Simulation summary

* B5Er3O12 (Pmna, #53): HSE06 (remark: 4f levels left out) calculated band gap 7.11 eV
* O6Ru2Sr (P-31m, #162): r²SCAN volume 13.8 Å³ per atom
* AlCo6Mn5 (Cmmm, #65), (132)-oriented surface: r²SCAN work function 4.45 eV
* Bi2Sn2Te5 (P-3m1): r²SCAN+rVV10 bulk modulus 34 GPa